DFT results

| compound | symmetry | case | functional | result |
|---|---|---|---|---|
| orthorhombic EuPtSb | Pnma, No. 62 | - | PBE+U | average volume per atom 24.3 Å³/atom |
| rhombohedral CuSnO3 | R32, No. 155 | - | MACE-MPA-0 (machine-learned potential) | enthalpy of formation -1.22 eV atom⁻¹ |
| monoclinic Ta3CN2 | C2/m, No. 12 | +0.5% uniaxial deformation along [100] | r2SCAN | average volume per atom 10.9 Å³/atom |
| RuBr3 | P63/mcm | -1.2% biaxial strain in the (0001) plane | LDA | N(E) within ~0.2 eV of EF 0.649 states/eV per atom; strain energy Es 1.334 meV atom⁻¹; average in-plane stress (tensile positive) -0.845 GPa |